Task: estimate the r²SCAN+rVV10//rev-vdW-DF2 result for the reaction Ru(C2H5)Cp(CO)2* → RuCp(CO)2* + C2H5* on Ru(10-15) precovered with 11.8 H per nm² (in-plane cell area 1.69 nm²) (remark: the same calculation in rev-vdW-DF2 missed its lab check on clean surfaces' barriers; it binds differently on the clean surface).
Answer: ΔΔE_TS (covered − clean, each vs. gas phase) 0.81 eV

Q: What does HSE06 give for Mn hopping between interstitial positions in monoclinic zirconia (path: the lowest for long-range travel along one line, charge +2) (remark: a change of spin could lower the barrier; a rival form or path lies close; not checked against measurements)?
A: The activation volume for migration (positive when the barrier increases with pressure) is 5.5 Å3.

Task: estimate the PBEsol on rescaled r²SCAN geometries result for a freestanding (001) thin film (t = 1.28 nm) of rhodium silicide [Pnma] (16 atomic planes, Si termination top and bottom, bulk-truncated d_12(Si–Rh) = 0.93 Å, 300 K, I ∥ [100]) (remark: not checked against measurements).
Answer: conductance per unit width in the ballistic limit 3.02 G₀/nm, ballistic conductance per unit area 0.184 ×10¹⁵ S/m², ballistic conductance per unit area normalised by its bulk value 1.54 and electrical conductivity normalized to the bulk value for the same constant relaxation time 1.70

Task: estimate the RPBE on r²SCAN+rVV10 geometries result for a shorted capacitor of wurtzite AlN (0001) between Al(111) electrodes (8 cation planes thick, fcc Al strained to fit the film, abrupt single-domain model, polarized from bottom to top, with one N vacancy in the layer of cation plane 4 from the bottom, one per 58 Å², neutral cell) (remark: not checked against measurements; an electrode reconstructed).
Answer: vacancy formation energy E_f (N₂ reference at 0 K, no correction) 4.78 eV

Q: What does HSE06-D3//r²SCAN+rVV10 give for RuCp2 adsorbed on α-quartz SiO2(10-10) with 7.6 vicinal silanols per nm² (molecular adsorption, coverage 0.76 nm⁻²) (remark: the same calculation in r2SCAN+rVV10 missed its lab check)?
A: The E_slab+ads − E_slab − E_ads,free is -0.63 eV.

Q: What does DD-RSH-CAM give for Cd on the Al site in ordered In₀.₂₅Al₀.₇₅As [P-43m] (atomically ordered alloy)?
A: The distance between Cd and its nearest neighbor As in the 0 charge state is 2.60 Å and the cadmium displacement from the lattice site in the 0 charge state is 0.07 Å.

Q: What does rev-vdW-DF2 give for the elementary step *CH₃C(O)₂CHC(CH₃)O → *acac + *O over Pt(111) (acac: acetylacetonate)?
A: The length of the breaking C-O bond in the transition state is 1.88 Å, the rigid-slab imaginary frequency at the first-order saddle point, given as a positive number is 252 1/cm, the net Bader charge of the adsorbate at the transition state is -0.80 e and the zero-point energy correction to the forward activation energy is -0.04 eV.

Q: What does HSE06 on r²SCAN geometries give for heavily Zn-doped Si₃Ge (P-4m2) with 2.08% substitution on the Si sublattice (7.5×10²⁰ cm⁻³) (ordered alloy, neutral dopants (periodic supercell), site neighbored by 2 Si and 2 Ge, pristine r2SCAN lattice, site symmetry mm2, spin-orbit coupling excluded) (remark: not checked against measurements; another form is close in energy, and other methods may prefer it; unreliable, as the coarse k-mesh may polarize the carriers falsely)?
A: The exchange splitting of the valence band maximum (minority minus majority spin) is 0.077 eV and the conduction band edge spin splitting (minority minus majority) is 0.005 eV.